Within GGA-PBEsol, cubic Pt₃Au intermetallic [Pm3̄m, #221] is found to have a density of states within about 0.4 eV of the Fermi level of 1.128 states/eV per atom.